Compound, Symmetry, System, Method, Remark, Result, measured
Rh2CoGe, No. 139, -, DFT-r2SCAN, doubtful: it relaxed to a cell whose proportions differ from the given one's by over 8%, DOS near E_F (about ±0.2 eV) 0.358 states/eV per atom; average electron speed at the Fermi level 4.285 10⁵ m/s; spin polarization ratio near the Fermi energy -10.94 %; Voigt–Reuss–Hill shear modulus 72.75 GPa; Young's modulus (Voigt–Reuss–Hill average) 196.6 GPa; elastic stiffness c11 321.9 GPa, -
indium fluoride (InF3), No. 167, -, optB88-vdW, -, calculated smallest direct gap 3.900 eV, band gap = 8.2 eV
NaAgGaAlO4, No. 82, I-4 atomic arrangement with 33% mixed pairs, DFT-r2SCAN, -, calculated band gap E_g 1.47 eV, -
ZnMn2TiO6, No. 146, -, DFT-HSE06, -, calculated band gap E_g 2.63 eV, -
BiGaO2S, No. 99, -, PBEsol+D3(BJ), -, electron band mass 0.27 m_0, -
Mn3AsCl2Br, No. 6, -1% equibiaxial strain in (010), DFT-PBEsol, -, mean atomic volume 27.0 Å³ per atom, -
Ti2Cr, No. 139, -, DFT (LDA), -, mean atomic volume 14.0 Å³ per atom, -
V2InO6, C2/m, "+2.25% biaxial strain in the (001) plane, other dimensions held", DFT-HSE06, -, calculated band gap E_g 0.00 eV, -
germanium diselenide (GeSe2), No. 92, applied [100]–[001] shear of +3%, DFT-r2SCAN, -, photon energy at which the absorption coefficient reaches 10 μm⁻¹ 2.117 eV; power reflection coefficient at 589 nm 34.26 %; refractive index at a wavelength of 589 nm 3.771; k at 589 nm 0.427; refractive index at a wavelength of 193 nm 2.003; k at 193 nm 1.798, "unstrained GeSe2 (phase not stated): refractive index = 2.65 (at 589 nm, least principal value)"
Al6Te2Se3S, P3m1, -, rev-vdW-DF2, -, calculated band gap E_g 0.89 eV, -
La4AgZn2Al, No. 12, atomic ordering with R-3m symmetry, DFT-r2SCAN, -, DOS near E_F (about ±0.4 eV) 0.859 states/eV per atom, -
HfSiC2, P-4m2, -, DFT-r2SCAN, -, formation energy -0.12 eV/atom, -
Sn5Se2I6, No. 12, -, DFT-HSE06, -, calculated band gap E_g 1.80 eV, -
Ir2B3, No. 194, -, r²SCAN+rVV10, -, DOS near E_F (about ±0.2 eV) 0.214 states/eV per atom, -
NbMn2Te6, No. 12, -, DFT-HSE06, -, DOS near E_F (about ±0.2 eV) 0.440 states/eV per atom; spin polarization ratio near the Fermi energy 34.62 %; maximum site-projected spin moment 3.945 μB, -
K4Pt2Te3Se, Cm, -, DFT-r2SCAN, -, hole effective mass m_h* harmonically averaged over directions 1.421 m_0, -
La2YScO6, No. 187, -, SOGGA, -, electron band mass 0.52 m_0, -
Ca3BeN2O, No. 123, -, DFT-HSE06, -, calculated smallest direct gap 2.370 eV; hole effective mass m_h* harmonically averaged over directions 0.727 m_0; Voigt–Reuss–Hill shear modulus 49.43 GPa; Young's modulus (Voigt–Reuss–Hill average) 127.0 GPa; elastic stiffness c11 193.0 GPa; elastic stiffness c12 38.79 GPa, -
Sn3S5Te, No. 156, -, HSE06+D3(BJ), doubtful: it includes the strain energy of another functional's geometry, formation energy -0.47 eV/atom, -
MgCdAgInS4, Cm, +5.4% shear strain between [001] and [010], DFT-PBEsol, -, photon energy at which the absorption coefficient reaches 10 μm⁻¹ 2.792 eV; power reflection coefficient at 589 nm 21.20 %; refractive index at a wavelength of 589 nm 2.676; k at 589 nm 0.266; refractive index at a wavelength of 193 nm 2.337; k at 193 nm 1.663, -
Mg3Be4S3Te4, No. 160, -, DFT-r2SCAN, doubtful, electron band mass 0.41 m_0, -
Sc3Ga2N5, I-4m2, on the lattice of In3Ga2N5, DFT-HSE06, -, calculated smallest direct gap 3.204 eV, -
Y2Ni3ZnGe4, No. 115, under 4 GPa, DFT-r2SCAN, -, lattice constant a 4.015 angstrom; lattice constant c 9.764 angstrom; density ρ 7.489 g/cc; mean nearest-neighbour distance 2.482 angstrom; smallest first-neighbour distance of germanium 2.294 angstrom; maximum distance from Ge to its first-shell neighbors 2.448 angstrom, -
TlAuS2, No. 63, in the KAuS2 lattice, WC, -, calculated band gap E_g 0.59 eV, -
Ge3Si4C3, No. 8, -, r²SCAN-L, -, DOS near E_F (about ±0.2 eV) 0.086 states/eV per atom, -
Ti3Ni3Si2Ge, P-6, on the lattice of Ti3Pd3Si2Ge, rSCAN, -, DOS near E_F (about ±0.2 eV) 0.655 states/eV per atom, -
Zn4SSe2Te, No. 160, -, DFT-HSE06, -, calculated band gap E_g 1.39 eV, -
thallium(I) oxide (Tl2O), No. 166, -, LDA (VWN), -, calculated smallest direct gap 0.551 eV, -
PdGa, No. 221, -, DFT-r2SCAN, -, lattice constant a 3.078 angstrom; density ρ 10.03 g/cc; mean nearest-neighbour distance 2.665 angstrom, -
B6P5Sb, No. 8, -, DFT-PBEsol, -, formation energy -0.22 eV/atom, -
Mn3Sn2Se2, No. 166, -, DFT-HSE06, -, net magnetic moment μ 1.41 μB/atom, -
RhSn2, No. 225, -, rSCAN, -, DOS near E_F (about ±0.2 eV) 0.376 states/eV per atom; average electron speed at the Fermi level 8.594 10⁵ m/s, -